Simulation summary

formula & symmetry & system & functional & result & experimental value \\
\hline
GeSi4 & C2/m & (100) surface, 11.3 Å film, hydrogen-capped & HSE06@PBE & EA 3.37 eV & - \\
AgAl & R-3m & (11-20) surface, 10.4 Å film & PW91 & mean density of states in a window of roughly ±0.2 eV centred on E$_{F}$ 0.386 states/eV per atom & - \\
InTe & I4/mcm & - & GGA-PBEsol & lattice parameter a 8.323 angstrom; cell length c 7.055 angstrom; density ρ 6.589 g/cc; mean nearest-neighbor separation 3.000 angstrom; smallest interatomic separation 2.831 angstrom & a = 8.437, c = 7.139 Å (TlSe type, tetragonal), density 6.29 g/cm³ (298 K) \\
antifluorite Na$_{2}$Te(111) surface & - & thickness t = 12.3 Å & LDA & theoretical VBM–CBM gap 2.13 eV & - \\